{"compound": "reaction Ru(CH3)Cp(CO)2* + O* → Ru(CH3)Cp(CO)* + CO2* on Ru(0001) precovered with 10.1 O per nm²", "system": "1.59 nm² surface supercell", "method": "rev-vdW-DF2", "remark": "the barrier may be too high, as the path starts above the reactants' lowest state; the barrier may be too low, as DFT didn't follow the whole path; DFT didn't follow the whole path", "transition-state Ru–C bond length for the bond being broken [Å]": 2.02, "C-O separation at the saddle point for the nascent bond [Å]": 1.92, "imaginary frequency of the transition state (magnitude, rigid slab) [1/cm]": 115, "net charge on the adsorbate at the saddle point (Bader partitioning) [e]": 0.24, "zero-point energy correction to the forward activation energy [eV]": 0.00}
{"compound": "vacant In site close to the coherent, pseudomorphic In₀.₅Ga₀.₅As/InP(001) interface", "system": "0.8 Å from interface 1 on the InP side, at a site with 2 As and 2 P nearest neighbours", "method": "HSE06 hybrid DFT", "remark": "one site in one model; this method missed its lab check", "Fermi contact coupling of 75As at the atom carrying the most spin, charge state -2 [MHz]": 349.0}
{"compound": "gas-phase abstraction from AlH(CH₃)₂ by CF₃ to form AlH(CH₂)(CH₃) and CHF₃", "method": "transition-state theory with Eckart tunneling on PW6B95-D3(BJ)//ωB97X-D3(BJ)", "log10 of the high-pressure-limit rate constant (cm³ molecule⁻¹ s⁻¹) at 100 °C": -17.8, "log10 of the high-pressure-limit rate constant (cm³ molecule⁻¹ s⁻¹) at 200 °C": -17.1, "log10 of the high-pressure-limit rate constant (cm³ molecule⁻¹ s⁻¹) at 300 °C": -16.6, "log10 of the high-pressure-limit rate constant (cm³ molecule⁻¹ s⁻¹) at 400 °C": -16.2}
{"compound": "hexagonal TaSi₂ (tantalum disilicide)", "space_group": "P6₂22", "system": "Os substituting for Ta (OsTa), rich limits from the elemental reference phases or the onset of spontaneous vacancy formation, neglecting secondary compound phases", "method": "optB86b-vdW on r2SCAN geometries", "remark": "not checked against measurements", "solution energy of Os under Ta-rich conditions, relative to bulk Os [eV]": 1.27, "solution energy of Os under Si-rich conditions, relative to bulk Os [eV]": -0.09}
{"compound": "cristobalite-like germanium diselenide", "space_group": "I-42d", "system": "Mo interstitial (Moᵢ)", "method": "r2SCAN+rVV10 with HSE06 band edges", "remark": "a lower state may be missing; less sure for a partly filled d or f shell", "charge-state transition level (-2/-3) referenced to the VBM [eV]": 1.95, "charge-state transition level (-2/-3) under the CBM [eV]": 0.43}
{"compound": "amorphous SiO2 with 4.1 OH per nm²", "system": "band of the Si-O stretch of OH bonded to Si (mixed with the motion of the slab's own bonds; the higher in wavenumber of 2 such; one mode per cell) at the reacting site before the step O-H* + O-Si(nPr)Cl2* → (O)2Si(nPr)Cl* + HCl (earlier: Si(nPr)Cl3 binds at O-H and loses Cl as HCl), 1.5 nm² cell", "method": "GGA-PBEsol", "remark": "one small patch, and a learned potential made the glass", "mean length of the bonds involved in the stretch [Å]": 1.620}
{"compound": "hexagonal Hf (hafnium)", "space_group": "P6₃/mmc", "system": "Rh diffusing interstitially", "method": "r2SCAN meta-GGA", "remark": "not checked against measurements", "dissolution energy of Rh at the rate-limiting saddle point (reference: bulk rhodium) [eV]": 1.22}
{"compound": "melt-quenched amorphous InGaZnO₄ (quench rate 270 K/ps)", "system": "O atom (bonded to 2 In and 1 Zn; to 2 In and 1 Ga without the defect; 2.59 Å from the defect) at an O vacancy with one H 4.0 Å away (charge -1; as H on metal; the missing O was bonded to 2 In and 1 Ga; the metals nearest to the vacant site are Zn at 1.7 Å, In at 2.0 Å, In at 2.5 Å, Zn at 3.0 Å and Ga at 3.5 Å)", "method": "LAK on r2SCAN geometries", "remark": "such values missed their lab check; a learned potential made the glass; it may ionize in a larger cell; metals trap two of the electrons, and in HSE06 such forms are almost never as stable as charge +1; the sign means little, as η is near 1", "¹⁷O quadrupole coupling C_Q (eQV_zz/h) [MHz]": -2.09}
{"compound": "CH adsorbed on the Al-terminated Ni₂Al₃(10-11) surface", "method": "optB88-vdW//rev-vdW-DF2", "remark": "the same calculation in rev-vdW-DF2 missed its lab check", "E_form using CH₄ gas and H₂ gas as references [eV]": 0.03}
{"compound": "otherwise H-covered Si0.25Ge0.75(001)-2×1", "system": "band of the wag of H bonded to B and Si (mixed with the motion of the slab's own bonds; twist of BH2 bonded to two Si; one mode per cell) at the reacting site after the step B2H6(g) → BH3* + BH3(g) (at the two atoms of one dimer (bare Si and bare Si)), 2.5 nm² cell", "method": "GGA-PBEsol", "remark": "the product may have lower forms", "harmonic wavenumber [1/cm]": 415}
{"compound": "hydrolysis of the Si–Ge bond in the SiGe cluster model SiF₃-Ge(SiH₃)₃ by H2O in aqueous solution", "system": "associative pathway in pure water, 3 extra explicit H2O", "method": "LC-ωPBE-D3(BJ)/SMD//B3LYP-D4", "remark": "this method missed its lab check", "relative Gibbs energy of the pre-reactive complex (25 °C, separated reactants as zero) [kJ/mol]": 22.0, "Gibbs energy of activation for TS1 measured from the separated reactants (Si-O formation and H transfer, 25 °C) [kJ/mol]": 55.5, "Gibbs free energy of the first intermediate (adduct) relative to the separated reactants at 25 °C [kJ/mol]": 4.6, "relative free energy of TS2 at 25 °C (Si-Ge cleavage, separated reactants taken as zero) [kJ/mol]": 71.3, "G_rel of intermediate 2 after bond scission and attachment of a new group to the center (25 °C, reference: separated reactants) [kJ/mol]": 57.0, "ΔG of the product complex vs. separated reactants (25 °C) [kJ/mol]": -59.9}
{"compound": "HfSSe/HfS₂ heterobilayer (HfSSe on top, ordered S-Hf-Se from the bottom) at the midpoint between the AbC AcB and AbC BaC stackings", "system": "atomic planes listed from the bottom, A/B/C for anions, layers strained to share one in-plane unit cell", "method": "HSE06-D3(BJ) on r2SCAN+rVV10 geometries", "remark": "not checked against measurements", "Δφ (electrostatic potential in vacuum, above minus below) [mV]": -28.4}
{"compound": "α-AlF₃(01-12), six-coordinated site", "system": "ligand transfer F* + Ga(CH3)3 → CH3* + GaF(CH3)2, which hands CH3 to a top Al atom (originally bonded to 6 F), surface unit cell of 1.92 nm²", "method": "ωB97M-V//r2SCAN+rVV10", "remark": "not checked against measurements", "E_ads of the reactant prior to reaction (more negative = stronger binding) [eV]": -1.39, "E_rxn, isolated reactants to isolated products [eV]": 0.73, "reaction energy from the separated reactants to the adsorbed products, before desorption [eV]": -1.55, "desorption energy (E_des) of the gas-phase product [eV]": 2.29}
{"compound": "CHC adsorbates on η2-CuAl(001) with Al/Cu termination, b < c < a axis convention", "system": "1.23 nm² surface supercell", "method": "optB88-vdW//rev-vdW-DF2", "remark": "not checked against measurements", "mean energy of formation per adsorbate from CH₄(g) and H₂(g) at 0.8 per nm² [eV]": 3.42}
{"compound": "H diffusion along the Σ3(112)[1-10] symmetric tilt GB in bcc Nb", "method": "GGA-PBEsol", "remark": "the same calculation in r2SCAN missed its lab check", "activation energy Q for diffusion parallel to [1-10], incl. any defect formation [eV]": 0.18, "activation energy Q for diffusion parallel to [11-1], incl. any defect formation [eV]": 0.21, "change in diffusion activation energy from bulk to boundary (direction of lowest activation energy) [eV]": 0.04, "difference between grain-boundary and bulk activation energies plus segregation energy (lowest-barrier direction) [eV]": 0.04}
{"compound": "gas-phase abstraction Rh(C2H4)2(acac) + F → Rh(CH3C(O)CHC(CH2)O)(C2H4)2 + HF", "system": "acac: acetylacetonate", "method": "transition-state theory with Eckart tunneling on ωB97M-V//ωB97X-D3(BJ)", "remark": "not checked against measurements; in ωB97M-V at 300 °C it's limited by collisions, so only an upper bound; overstated, as the saddle lies below the reactants", "common logarithm of the limiting high-pressure reaction probability per collision at 100 °C": 0.0, "common logarithm of the limiting high-pressure reaction probability per collision at 200 °C": 0.0, "common logarithm of the limiting high-pressure reaction probability per collision at 300 °C": 0.0, "common logarithm of the limiting high-pressure reaction probability per collision at 400 °C": 0.0}